We ran r2SCAN on CsGaH4 (space group P42/nmc) and found that its energy offset between the first and second valence bands is 0.00 eV.
When Rb2AgNp3O12 (space group No. 166) is calculated with r²SCAN shifted to the HSE06 gap + SOC, the zero-frequency electronic refractive index is 2.17, the electronic dielectric constant is 4.72, the refractive index at 589 nm is 2.40, the optical birefringence (λ → ∞) is 0.064, the birefringence at 589 nm is 0.148 and the direct optical absorption onset E_onset at 1 μm⁻¹ is 2.31 eV.